First-principles data

the gas-phase oxidative addition Ni(CO)3 + HI → NiHI(CO)3
functional: ωB97X-D3(BJ)
remark: the path may end in a higher isomer of the product
q_Hirshfeld(Ni) in the product: -0.03 e